formula	space group	case	functional	remark	result
C15 Zn2Hf	-	-	DFT-PBEsol	doubtful: the average over energy may be far from the value at the Fermi level itself, and can even change the other way	density of states within about 0.4 eV of the Fermi energy 0.904 states/eV per atom
MoNbS2Se2	P3m1, trigonal	neutral point defect O_{i}, -0.8% biaxial strain in the (0001) plane, 24-atom supercell	PBE+D3(BJ)	-	density of states within about 0.4 eV of the Fermi energy 0.237 states/eV per atom
Ru2ZnGe	P4/mmm	-	DFT-PBE	-	density of states within about 0.4 eV of the Fermi energy 0.862 states/eV per atom
tantalum tungsten silicide (TaWSi4)	Cmmm, orthorhombic	neutral point defect Ta_{W}, 36-site supercell	DFT-PBE	-	density of states within about 0.4 eV of the Fermi energy 0.240 states/eV per atom
tungsten titanium silicide (WTi3Si4)	Pmm2, orthorhombic	-	DFT-PBEsol	-	density of states within about 0.4 eV of the Fermi energy 0.548 states/eV per atom
Pt3Au	Pm-3m	-	PW91	-	density of states within about 0.4 eV of the Fermi energy 1.084 states/eV per atom; enthalpy of mixing ΔH_mix with respect to pure Fm-3m platinum and Fm-3m gold 75.06 meV atom⁻¹
B2 IrAl	Pm-3m	-	DFT-PBE	doubtful	density of states within about 0.4 eV of the Fermi energy 0.253 states/eV per atom
In2NP	R3m, rhombohedral	-	DFT (LDA)	-	density of states within about 0.4 eV of the Fermi energy 0.102 states/eV per atom
strontium hafnium ruthenium oxide (Sr2HfRuO6)	I4/m, tetragonal	-	optB88-vdW	-	density of states within about 0.4 eV of the Fermi energy 0.309 states/eV per atom; spin polarization near E_F -66.82 %; maximum local spin moment 1.398 μB
Ge5Si2C5	Pm, monoclinic	-	DFT-PBEsol	-	density of states within about 0.4 eV of the Fermi energy 0.087 states/eV per atom
cobalt palladium silicide (Co3PdSi4)	R3, rhombohedral	neutral point defect Pd_{Si} (next to 6 Co, 1 Pd and 6 Si), 32-site supercell	optB88-vdW	-	density of states within about 0.4 eV of the Fermi energy 0.366 states/eV per atom
intermetallic YRh2	Fd-3m, cubic	-	DFT-PBEsol	-	density of states within about 0.4 eV of the Fermi energy 0.704 states/eV per atom
α-ThSi2-type LaSi2	-	point defect Sr_{La}, 1/10 substitution	DFT-r2SCAN	-	density of states within about 0.4 eV of the Fermi energy 0.411 states/eV per atom
Ge2PbC3	P3m1, trigonal	neutral point defect V_{Ge} (site 1 of 2), 24-site supercell	vdW-DF-cx	-	density of states within about 0.4 eV of the Fermi energy 0.157 states/eV per atom
ZrVCN	P3m1, trigonal	-	DFT-PBE	-	density of states within about 0.4 eV of the Fermi energy 0.639 states/eV per atom; spin polarization near E_F 0.61 %; maximum local spin moment 0.357 μB
In2BaSiGe	I4mm, tetragonal	neutral point defect V_{Ge}, 25-site supercell	PW91	-	density of states within about 0.4 eV of the Fermi energy 0.405 states/eV per atom